Mg$_{2}$TaAlB$_{8}$ in P6/mmm | DFT (r2SCAN) | volume: 9.1 Å³/atom
Ba$_{5}$LaPd$_{4}$ in C2/m | DFT (r2SCAN) | volume: 38.7 Å³/atom
YScIr$_{2}$ in Fm$\bar{3}$m | DFT (r2SCAN) | volume: 18.3 Å³/atom
Rb$_{3}$Li$_{2}$NpCl$_{9}$ in P$\bar{3}$m1 | r2SCAN+U | volume: 28.2 Å³/atom